DFT results

BLYP gives BaLaTi2O6 (P4/mmm) (at p = 10 GPa) a density of electronic states g(E) within roughly 0.2 eV on either side of the Fermi level of 0.258 states/eV per atom. hybrid DFT (HSE06) gives InGeBi (Cm) a density of electronic states g(E) within roughly 0.2 eV on either side of the Fermi level of 0.382 states/eV per atom. DFT (PBEsol) gives AgSn2Se3 (Immm) (ε_biax = -2% in the (001) plane) a density of electronic states g(E) within roughly 0.2 eV on either side of the Fermi level of 0.329 states/eV per atom, an elastic strain energy of 6.059 meV atom⁻¹ and a direction-averaged in-plane stress σ_ip (positive for tension) of -2.049 GPa. SCAN+rVV10 predicts that Ag5Au2 (C2/m) has a density of electronic states g(E) within roughly 0.2 eV on either side of the Fermi level of 0.264 states/eV per atom. DFT (PBEsol) gives B2 VRu (+1.2% [111] uniaxial strain) a density of electronic states g(E) within roughly 0.2 eV on either side of the Fermi level of 1.663 states/eV per atom, a ⟨v_F⟩ of 2.991 10⁵ m/s, an elastic strain energy of 1.565 meV atom⁻¹ and a uniaxial stress (tension positive) of 3.374 GPa. DFT-LDA predicts that HfO (hafnium(II) oxide) (P-62m) has a density of electronic states g(E) within roughly 0.2 eV on either side of the Fermi level of 0.035 states/eV per atom. mBEEF gives BaPt3Cu2 (P6/mmm) a density of electronic states g(E) within roughly 0.2 eV on either side of the Fermi level of 0.505 states/eV per atom. DFT (r2SCAN) gives Sc3VRu4 (R-3m) (ε_biax = +1.5% in the (0001) plane) a density of electronic states g(E) within roughly 0.2 eV on either side of the Fermi level of 0.541 states/eV per atom, an elastic strain energy of 5.436 meV atom⁻¹ and a direction-averaged in-plane stress σ_ip (positive for tension) of 3.827 GPa. LAK gives Cd4SSe2Te (P4/mmm) (at p = 1.5 GPa) a density of electronic states g(E) within roughly 0.2 eV on either side of the Fermi level of 0.069 states/eV per atom. hybrid DFT (HSE06) predicts that BaSnBi2 (Cmcm) (ε_biax = +3% in the (100) plane) has a density of electronic states g(E) within roughly 0.2 eV on either side of the Fermi level of 0.397 states/eV per atom. hybrid DFT (HSE06) gives TiMoSe4 (Cmm2) a density of electronic states g(E) within roughly 0.2 eV on either side of the Fermi level of 0.279 states/eV per atom. DFT (PBEsol) gives Zr2TiMoN4 (P2/m) (ε_biax = +1.5% in the (100) plane) a density of electronic states g(E) within roughly 0.2 eV on either side of the Fermi level of 0.345 states/eV per atom, an elastic strain energy of 6.363 meV atom⁻¹ and a direction-averaged in-plane stress σ_ip (positive for tension) of 6.592 GPa. hybrid DFT (HSE06) gives NiAu2CuIn2 (P3m1) a density of electronic states g(E) within roughly 0.2 eV on either side of the Fermi level of 0.236 states/eV per atom. LAK gives Ti3Ru2Cu (P-3m1) a density of electronic states g(E) within roughly 0.2 eV on either side of the Fermi level of 0.543 states/eV per atom. WC gives PtAu2AgIn2 (R3m) (at 4.5 GPa) a density of electronic states g(E) within roughly 0.2 eV on either side of the Fermi level of 0.378 states/eV per atom. DFT (PBEsol) predicts that Mn8Ge (I4/mmm) (ε_biax = -1.6% in the (001) plane) has a density of electronic states g(E) within roughly 0.2 eV on either side of the Fermi level of 1.231 states/eV per atom, an elastic strain energy of 5.473 meV atom⁻¹ and a direction-averaged in-plane stress σ_ip (positive for tension) of -5.175 GPa. PBEsol+SOC predicts that BeFe2Si (Fm-3m) has a density of electronic states g(E) within roughly 0.2 eV on either side of the Fermi level of 0.935 states/eV per atom, a highest spin moment of any atom of 0.556 μB and a magnitude of the largest atomic orbital magnetic moment of 0.027 μB. DFT (r2SCAN) gives YNi4SnAl2 (R-3m) a density of electronic states g(E) within roughly 0.2 eV on either side of the Fermi level of 0.630 states/eV per atom, an isotropic shear modulus μ (Hill approximation) of 39.08 GPa, a polycrystalline Young's modulus (Hill) of 103.2 GPa, an elastic constant C11 of 200.4 GPa, an elastic constant C12 of 83.90 GPa and an elastic constant C13 of 64.63 GPa. vdW-DF-cx predicts that Co4Ni (Immm) (ε_biax = +2% in the (100) plane) has a density of electronic states g(E) within roughly 0.2 eV on either side of the Fermi level of 1.126 states/eV per atom, a spin polarisation of the electronic states near the Fermi level of -72.20 % and a highest spin moment of any atom of 1.617 μB. r2SCAN+SOC gives Ti6PdIn (Pm-3) (at p = 1.5 GPa) a density of electronic states g(E) within roughly 0.2 eV on either side of the Fermi level of 1.139 states/eV per atom. MS2 gives Hf3Zr2N4 (C2/m) a density of electronic states g(E) within roughly 0.2 eV on either side of the Fermi level of 0.356 states/eV per atom. HSEsol predicts that Gd3Pt2AuIn3 (P-62m) has a density of electronic states g(E) within roughly 0.2 eV on either side of the Fermi level of 0.411 states/eV per atom, a spin polarisation of the electronic states near the Fermi level of -18.90 % and a highest spin moment of any atom of 7.106 μB. SCAN predicts that Cu3BiS4 (P-43m) has a density of electronic states g(E) within roughly 0.2 eV on either side of the Fermi level of 0.596 states/eV per atom. DFT-LDA gives Y2ZrIr3 (P4/mmm) (-2% biaxial strain in the (001) plane) (remark: doubtful) a density of electronic states g(E) within roughly 0.2 eV on either side of the Fermi level of 0.404 states/eV per atom.